Within r²SCAN, V₃SnN (Pm-3m, #221) is found to have a K_0 of 212 GPa. Within Stillinger-Weber (force field), Zn₃HgS₂Se₂ (C2, #5) is found to have a K_0 of 77 GPa. Ta₂W₃CN₄ (P3m1, #156) was studied in MACE-MPA-0 (machine-learned potential), where its K_0 equals 374 GPa. W2NiAl3 (R-3m) was studied in EAM (force field) (remark: doubtful: it relaxed to a cell whose proportions differ from the given one's by over 8%), where its K_0 equals 176 GPa. Within MACE-MPA-0 (machine-learned potential), In₂Ga₂Al₂SbAs₅ (P1, #1) is found to have a K_0 of 58 GPa. HfMo₃ (P4/mmm, #123) was studied in PET-OMAD-S (machine-learned potential), where its K_0 equals 201 GPa. NiPd₃Ag (C2/c, #15) was studied in GGA-PBEsol (remark: doubtful: it relaxed to a cell whose proportions differ from the given one's by over 8%), where its K_0 equals 182 GPa. Within PET-OMat-S (machine-learned potential), VRuPdAu (Pmmm, #47) is found to have a K_0 of 197 GPa.